Simulation summary

With PET-OMat-S (machine-learned potential), we obtain for tetragonal CoMnSb in I4̄m2 (remark: not the ground state) an elastic Debye temperature of 304.5 K.

Calculations on trigonal AlBNP in P3m1 (-3% isotropic strain within the (0001) plane) with DFT-PBEsol yield a strain normal to the (0001) plane of 0.936 %.